r²SCAN predicts that Mn on the Ru site in Ba₂MgRuO₆ in Fm3̄m (1 in 4) (remark: not the ground state) has an energy of substitution of -0.7 eV.
r²SCAN+SOC predicts that P substituting for S in AgCu2TiS4 in I-42m (1 in 16) (remark: doubtful: it includes the strain energy of another functional's geometry) has an energy of substitution of 1.5 eV.
HSE predicts that O on the N site (5-fold site) in Ca₃MnN₃ in Cmcm (1 in 12) has an energy of substitution of -3.4 eV.
vdW-DF-C09 predicts that Cl on the Te site (site 5 of 7) in MgCd₅ZnTe₇ in R3m (1 in 21) (remark: doubtful: it includes the strain energy of another functional's geometry) has an energy of substitution of -0.1 eV.
r²SCAN+D3(BJ) gives Bi on the Nb site in NbVO₅ in Pnma (1 in 4) (remark: doubtful: it includes the strain energy of another functional's geometry) an energy of substitution of 7.6 eV.
r²SCAN+D3(BJ)-ATM gives S on the O site in La₂Cd₂PSbO₂ in P4mm (1 in 8) an energy of substitution of 3.5 eV.
GGA-PBEsol gives Mg substituting for In in InSbSnS in R3m (1 in 8) (remark: doubtful) an energy of substitution of -0.3 eV.
HSE gives P on the Pb site in macedonite (lead(II) titanate) (1 in 8) (remark: doubtful: it includes the strain energy of another functional's geometry) an energy of substitution of 1.6 eV.
vdW-DF-cx gives Bi on the Cu site in delafossite copper aluminum dioxide in R3̄m (1 in 13) (remark: doubtful: it includes the strain energy of another functional's geometry) an energy of substitution of 1.7 eV.
r²SCAN predicts that S on the Te site (site 2 of 3) in Cd₂ZnTe₃ in Cc (1 in 18) has an energy of substitution of -0.4 eV.
WC predicts that B on the Ge site in alpha-PbO2-type germanium(IV) oxide in Pbcn (1 in 8) (remark: doubtful: it includes the strain energy of another functional's geometry) has an energy of substitution of 1.4 eV.
r²SCAN gives Mn on the Mg site in MgYAu₂ in P6₃/mmc (1 in 8) an energy of substitution of 0.6 eV.
r²SCAN gives Si on the Ga site (site 1 of 2) in In₃Ga₂AlN₆ in R3 (1 in 4) an energy of substitution of 0.0 eV.
DFT-LDA predicts that Nb on the Mg site in dimagnesium silicate in I4₁/amd (1 in 8) (remark: doubtful: it includes the strain energy of another functional's geometry) has an energy of substitution of 4.7 eV.
AM05 gives Ag substituting for Ti (site 1 of 2) in hexagonal BaTiO3 in P63/mmc (1 in 6) (remark: doubtful: it includes the strain energy of another functional's geometry) an energy of substitution of 10.7 eV.
AM05 predicts that Cr on the Mo site in Nb₂MoSi₂ in P4/mbm (1 in 6) (remark: doubtful: it includes the strain energy of another functional's geometry) has an energy of substitution of 0.5 eV.